Simulation summary

Q: What does DFT (r2SCAN) give for DyAl3 in R-3m, #166?
A: The vibrational Helmholtz free energy at 50 K is 39 meV per atom, the vibrational Helmholtz free energy at 100 K is 37 meV per atom, the vibrational Helmholtz free energy at 200 K is 23 meV per atom, the vibrational Helmholtz free energy at 298 K is -1 meV per atom, the vibrational Helmholtz free energy at 600 K is -117 meV per atom and the vibrational Helmholtz free energy at 1000 K is -329 meV per atom.

Task: estimate the DFT (r2SCAN) result for ZnInAlS4 in I-4, #82.
Answer: vibrational Helmholtz free energy at 50 K 43 meV per atom, vibrational Helmholtz free energy at 100 K 40 meV per atom, vibrational Helmholtz free energy at 200 K 24 meV per atom, vibrational Helmholtz free energy at 298 K 0.0 meV per atom, vibrational Helmholtz free energy at 600 K -117 meV per atom and vibrational Helmholtz free energy at 1000 K -330 meV per atom

Q: What does DFT (r2SCAN) give for Y3GaO6 in Cmc21?
A: The vibrational Helmholtz free energy at 50 K is 63 meV per atom, the vibrational Helmholtz free energy at 100 K is 61 meV per atom, the vibrational Helmholtz free energy at 200 K is 53 meV per atom, the vibrational Helmholtz free energy at 298 K is 36 meV per atom, the vibrational Helmholtz free energy at 600 K is -50 meV per atom and the vibrational Helmholtz free energy at 1000 K is -222 meV per atom.

Q: What does DFT (r2SCAN) give for Sr2MgGe2O7 melilite?
A: The vibrational Helmholtz free energy at 50 K is 66 meV per atom, the vibrational Helmholtz free energy at 100 K is 64 meV per atom, the vibrational Helmholtz free energy at 200 K is 53 meV per atom, the vibrational Helmholtz free energy at 298 K is 34 meV per atom, the vibrational Helmholtz free energy at 600 K is -59 meV per atom and the vibrational Helmholtz free energy at 1000 K is -238 meV per atom.

Task: estimate the DFT (r2SCAN) result for CaNiSi2 in Cmcm.
Answer: vibrational Helmholtz free energy at 50 K 43 meV per atom, vibrational Helmholtz free energy at 100 K 42 meV per atom, vibrational Helmholtz free energy at 200 K 30 meV per atom, vibrational Helmholtz free energy at 298 K 8 meV per atom, vibrational Helmholtz free energy at 600 K -100 meV per atom and vibrational Helmholtz free energy at 1000 K -300 meV per atom

Q: What does DFT (r2SCAN) give for CaB5O7F3 in Cmc2_1, #36?
A: The vibrational Helmholtz free energy at 50 K is 116 meV per atom, the vibrational Helmholtz free energy at 100 K is 115 meV per atom, the vibrational Helmholtz free energy at 200 K is 109 meV per atom, the vibrational Helmholtz free energy at 298 K is 99 meV per atom, the vibrational Helmholtz free energy at 600 K is 39 meV per atom and the vibrational Helmholtz free energy at 1000 K is -87 meV per atom.

Task: estimate the r²SCAN+rVV10 result for InAlSb2 in R3m.
Answer: vibrational Helmholtz free energy at 50 K 28 meV per atom, vibrational Helmholtz free energy at 100 K 22 meV per atom, vibrational Helmholtz free energy at 200 K -1 meV per atom, vibrational Helmholtz free energy at 298 K -35 meV per atom, vibrational Helmholtz free energy at 600 K -184 meV per atom and vibrational Helmholtz free energy at 1000 K -439 meV per atom

Task: estimate the DFT (r2SCAN) result for Mg2BN2Br in C2/c, #15.
Answer: vibrational Helmholtz free energy at 50 K 81 meV per atom, vibrational Helmholtz free energy at 100 K 79 meV per atom, vibrational Helmholtz free energy at 200 K 68 meV per atom, vibrational Helmholtz free energy at 298 K 50 meV per atom, vibrational Helmholtz free energy at 600 K -38 meV per atom and vibrational Helmholtz free energy at 1000 K -209 meV per atom

Q: What does r²SCAN+U give for iron aluminate (FeAl2O4) in I4_1/amd, #141?
A: The vibrational Helmholtz free energy at 50 K is 82 meV per atom, the vibrational Helmholtz free energy at 100 K is 81 meV per atom, the vibrational Helmholtz free energy at 200 K is 76 meV per atom, the vibrational Helmholtz free energy at 298 K is 65 meV per atom, the vibrational Helmholtz free energy at 600 K is -1 meV per atom and the vibrational Helmholtz free energy at 1000 K is -143 meV per atom.

Task: estimate the r²SCAN+rVV10 result for 2H-lanthanum dibromide.
Answer: vibrational Helmholtz free energy at 50 K 19 meV per atom, vibrational Helmholtz free energy at 100 K 12 meV per atom, vibrational Helmholtz free energy at 200 K -17 meV per atom, vibrational Helmholtz free energy at 298 K -57 meV per atom, vibrational Helmholtz free energy at 600 K -225 meV per atom and vibrational Helmholtz free energy at 1000 K -507 meV per atom

Q: What does DFT (r2SCAN) give for BaSr2O3 in P-3m1, #164?
A: The vibrational Helmholtz free energy at 50 K is 37 meV per atom, the vibrational Helmholtz free energy at 100 K is 34 meV per atom, the vibrational Helmholtz free energy at 200 K is 17 meV per atom, the vibrational Helmholtz free energy at 298 K is -9 meV per atom, the vibrational Helmholtz free energy at 600 K is -133 meV per atom and the vibrational Helmholtz free energy at 1000 K is -355 meV per atom.

Q: What does DFT (r2SCAN) give for Rh3InSnSe2 in R-3m, #166?
A: The vibrational Helmholtz free energy at 50 K is 26 meV per atom, the vibrational Helmholtz free energy at 100 K is 21 meV per atom, the vibrational Helmholtz free energy at 200 K is -2 meV per atom, the vibrational Helmholtz free energy at 298 K is -36 meV per atom, the vibrational Helmholtz free energy at 600 K is -184 meV per atom and the vibrational Helmholtz free energy at 1000 K is -439 meV per atom.

Task: estimate the r²SCAN+U result for Sc3CrO6 in R-3, #148.
Answer: vibrational Helmholtz free energy at 50 K 72 meV per atom, vibrational Helmholtz free energy at 100 K 72 meV per atom, vibrational Helmholtz free energy at 200 K 66 meV per atom, vibrational Helmholtz free energy at 298 K 54 meV per atom, vibrational Helmholtz free energy at 600 K -18 meV per atom and vibrational Helmholtz free energy at 1000 K -169 meV per atom

Q: What does DFT (r2SCAN) give for CaPtO3 in Pnma?
A: The vibrational Helmholtz free energy at 50 K is 64 meV per atom, the vibrational Helmholtz free energy at 100 K is 63 meV per atom, the vibrational Helmholtz free energy at 200 K is 54 meV per atom, the vibrational Helmholtz free energy at 298 K is 38 meV per atom, the vibrational Helmholtz free energy at 600 K is -49 meV per atom and the vibrational Helmholtz free energy at 1000 K is -221 meV per atom.

Task: estimate the DFT (r2SCAN) result for gadolinium bromotungstate (GdWO4Br) in P-1, #2.
Answer: vibrational Helmholtz free energy at 50 K 58 meV per atom, vibrational Helmholtz free energy at 100 K 54 meV per atom, vibrational Helmholtz free energy at 200 K 38 meV per atom, vibrational Helmholtz free energy at 298 K 13 meV per atom, vibrational Helmholtz free energy at 600 K -100 meV per atom and vibrational Helmholtz free energy at 1000 K -306 meV per atom

Q: What does DFT (r2SCAN) give for Cu2MgGeSe4 in I-42m, #121?
A: The vibrational Helmholtz free energy at 50 K is 29 meV per atom, the vibrational Helmholtz free energy at 100 K is 24 meV per atom, the vibrational Helmholtz free energy at 200 K is 3 meV per atom, the vibrational Helmholtz free energy at 298 K is -30 meV per atom, the vibrational Helmholtz free energy at 600 K is -172 meV per atom and the vibrational Helmholtz free energy at 1000 K is -420 meV per atom.

Task: estimate the DFT (r2SCAN) result for LaInTeO6 in P-31c, #163.
Answer: vibrational Helmholtz free energy at 50 K 65 meV per atom, vibrational Helmholtz free energy at 100 K 63 meV per atom, vibrational Helmholtz free energy at 200 K 53 meV per atom, vibrational Helmholtz free energy at 298 K 35 meV per atom, vibrational Helmholtz free energy at 600 K -55 meV per atom and vibrational Helmholtz free energy at 1000 K -230 meV per atom

Q: What does DFT (r2SCAN) give for CuZn2F6 in P2_1/c, #14?
A: The vibrational Helmholtz free energy at 50 K is 48 meV per atom, the vibrational Helmholtz free energy at 100 K is 46 meV per atom, the vibrational Helmholtz free energy at 200 K is 33 meV per atom, the vibrational Helmholtz free energy at 298 K is 11 meV per atom, the vibrational Helmholtz free energy at 600 K is -95 meV per atom and the vibrational Helmholtz free energy at 1000 K is -294 meV per atom.

Q: What does DFT (r2SCAN) give for antiperovskite Mn3PdN in Pm-3m, #221?
A: The vibrational Helmholtz free energy at 50 K is 45 meV per atom, the vibrational Helmholtz free energy at 100 K is 42 meV per atom, the vibrational Helmholtz free energy at 200 K is 28 meV per atom, the vibrational Helmholtz free energy at 298 K is 4 meV per atom, the vibrational Helmholtz free energy at 600 K is -109 meV per atom and the vibrational Helmholtz free energy at 1000 K is -317 meV per atom.

Q: What does DFT (r2SCAN) give for ZrIrBi in F-43m, #216?
A: The vibrational Helmholtz free energy at 50 K is 25 meV per atom, the vibrational Helmholtz free energy at 100 K is 21 meV per atom, the vibrational Helmholtz free energy at 200 K is -1 meV per atom, the vibrational Helmholtz free energy at 298 K is -35 meV per atom, the vibrational Helmholtz free energy at 600 K is -181 meV per atom and the vibrational Helmholtz free energy at 1000 K is -435 meV per atom.

Q: What does DFT (r2SCAN) give for lithium magnesium phosphate (LiMgPO4) in Pnma, #62?
A: The vibrational Helmholtz free energy at 50 K is 90 meV per atom, the vibrational Helmholtz free energy at 100 K is 90 meV per atom, the vibrational Helmholtz free energy at 200 K is 84 meV per atom, the vibrational Helmholtz free energy at 298 K is 73 meV per atom, the vibrational Helmholtz free energy at 600 K is 6 meV per atom and the vibrational Helmholtz free energy at 1000 K is -135 meV per atom.

Q: What does DFT (r2SCAN) give for barium cuprate (BaCuO2) in Cmcm, #63?
A: The vibrational Helmholtz free energy at 50 K is 46 meV per atom, the vibrational Helmholtz free energy at 100 K is 43 meV per atom, the vibrational Helmholtz free energy at 200 K is 28 meV per atom, the vibrational Helmholtz free energy at 298 K is 4 meV per atom, the vibrational Helmholtz free energy at 600 K is -110 meV per atom and the vibrational Helmholtz free energy at 1000 K is -318 meV per atom.

Q: What does r²SCAN+rVV10 give for C18H14CuN8 in P-1, #2?
A: The vibrational Helmholtz free energy at 50 K is 195 meV per atom, the vibrational Helmholtz free energy at 100 K is 194 meV per atom, the vibrational Helmholtz free energy at 200 K is 186 meV per atom, the vibrational Helmholtz free energy at 298 K is 176 meV per atom, the vibrational Helmholtz free energy at 600 K is 121 meV per atom and the vibrational Helmholtz free energy at 1000 K is 10 meV per atom.

Q: What does r²SCAN+rVV10 give for MgCdZn2Te4 in I-42m, #121?
A: The vibrational Helmholtz free energy at 50 K is 23 meV per atom, the vibrational Helmholtz free energy at 100 K is 16 meV per atom, the vibrational Helmholtz free energy at 200 K is -11 meV per atom, the vibrational Helmholtz free energy at 298 K is -49 meV per atom, the vibrational Helmholtz free energy at 600 K is -209 meV per atom and the vibrational Helmholtz free energy at 1000 K is -481 meV per atom.

Task: estimate the DFT (r2SCAN) result for CuVF6 in P-1, #2.
Answer: vibrational Helmholtz free energy at 50 K 56 meV per atom, vibrational Helmholtz free energy at 100 K 54 meV per atom, vibrational Helmholtz free energy at 200 K 42 meV per atom, vibrational Helmholtz free energy at 298 K 22 meV per atom, vibrational Helmholtz free energy at 600 K -76 meV per atom and vibrational Helmholtz free energy at 1000 K -264 meV per atom

Task: estimate the r²SCAN+U result for Cr4OF11 in C2, #5.
Answer: vibrational Helmholtz free energy at 50 K 63 meV per atom, vibrational Helmholtz free energy at 100 K 62 meV per atom, vibrational Helmholtz free energy at 200 K 54 meV per atom, vibrational Helmholtz free energy at 298 K 38 meV per atom, vibrational Helmholtz free energy at 600 K -47 meV per atom and vibrational Helmholtz free energy at 1000 K -216 meV per atom

Q: What does DFT (r2SCAN) give for WRu3 in Pmmn, #59?
A: The vibrational Helmholtz free energy at 50 K is 32 meV per atom, the vibrational Helmholtz free energy at 100 K is 29 meV per atom, the vibrational Helmholtz free energy at 200 K is 12 meV per atom, the vibrational Helmholtz free energy at 298 K is -16 meV per atom, the vibrational Helmholtz free energy at 600 K is -143 meV per atom and the vibrational Helmholtz free energy at 1000 K is -372 meV per atom.

Q: What does DFT (r2SCAN) give for iridium tetrafluoride (IrF4) in Fdd2, #43?
A: The vibrational Helmholtz free energy at 50 K is 58 meV per atom, the vibrational Helmholtz free energy at 100 K is 55 meV per atom, the vibrational Helmholtz free energy at 200 K is 43 meV per atom, the vibrational Helmholtz free energy at 298 K is 22 meV per atom, the vibrational Helmholtz free energy at 600 K is -78 meV per atom and the vibrational Helmholtz free energy at 1000 K is -268 meV per atom.

Q: What does DFT (r2SCAN) give for LiVO2(TeO3) in P212121?
A: The vibrational Helmholtz free energy at 50 K is 71 meV per atom, the vibrational Helmholtz free energy at 100 K is 69 meV per atom, the vibrational Helmholtz free energy at 200 K is 59 meV per atom, the vibrational Helmholtz free energy at 298 K is 43 meV per atom, the vibrational Helmholtz free energy at 600 K is -44 meV per atom and the vibrational Helmholtz free energy at 1000 K is -213 meV per atom.

Task: estimate the r²SCAN+U result for RbMo(SO4)2 in P-3, #147.
Answer: vibrational Helmholtz free energy at 50 K 89 meV per atom, vibrational Helmholtz free energy at 100 K 86 meV per atom, vibrational Helmholtz free energy at 200 K 75 meV per atom, vibrational Helmholtz free energy at 298 K 58 meV per atom, vibrational Helmholtz free energy at 600 K -28 meV per atom and vibrational Helmholtz free energy at 1000 K -193 meV per atom

Q: What does DFT (r2SCAN) give for MgGa2GeN4 in I-42m, #121?
A: The vibrational Helmholtz free energy at 50 K is 81 meV per atom, the vibrational Helmholtz free energy at 100 K is 80 meV per atom, the vibrational Helmholtz free energy at 200 K is 74 meV per atom, the vibrational Helmholtz free energy at 298 K is 62 meV per atom, the vibrational Helmholtz free energy at 600 K is -9 meV per atom and the vibrational Helmholtz free energy at 1000 K is -156 meV per atom.

Q: What does r²SCAN+U give for Rb2MnU3O11 in R-3c, #167?
A: The vibrational Helmholtz free energy at 50 K is 54 meV per atom, the vibrational Helmholtz free energy at 100 K is 51 meV per atom, the vibrational Helmholtz free energy at 200 K is 38 meV per atom, the vibrational Helmholtz free energy at 298 K is 17 meV per atom, the vibrational Helmholtz free energy at 600 K is -88 meV per atom and the vibrational Helmholtz free energy at 1000 K is -283 meV per atom.